Calculated properties

| Formula | Space group | lab value | Method | Remark | Enthalpy of formation [eV/atom] |
|---|---|---|---|---|---|
| Y2Hf2Ru3Ir | I4mm | - | OFR2 | doubtful: it includes the strain energy of another functional's geometry | -0.68 |
| Mg₂Al | P6₃/mmc, hexagonal | - | PET-MAD-S 1.6 (machine-learned potential) | - | 0.04 |
| IrPt₇ | Fm-3m, cubic | - | r2SCAN+SOC | - | 0.05 |
| WNbSi | Pmmn | - | mBEEF | doubtful: it includes the strain energy of another functional's geometry | -0.33 |
| chalcostibite CuSbS₂ | - | formation enthalpy -119 kJ/mol (298 K, EMF) | DFT (PBEsol) | - | -0.30 |
| BeHg₂Se₃ | Cmc2₁, orthorhombic | - | DFT (r2SCAN) | - | -0.46 |
| SnPb₅C₄Ge₂ | P1, triclinic | - | BEEF-vdW | - | 1.05 |
| AlSnCu | Ima2 | - | DFT (PBEsol) | - | -0.04 |